Simulation summary

- bilayer GeP2S6: r2SCAN+rVV10 (remark: this method failed a lab check: work of separation) work of separation 0.264 J/m²
- amorphous HfO2/Ba3Ti interface: DFT (r2SCAN) (remark: a learned potential made the glass) work function of the parted electrode 2.40 eV
- Li (100) grown on HfB2 (11-20): r2SCAN+rVV10 work of separation 2.86 J/m², shortest distance across 2.28 Å, contact potential -1.48 eV
- Mo (110) in contact with ζ-Fe2N-type Mo2C (101): r2SCAN+rVV10 work of separation 4.62 J/m², work of adhesion (at most twice the metal's surface energy) 4.62 J/m², contact angle 68.2 degrees, spacing 1.60 Å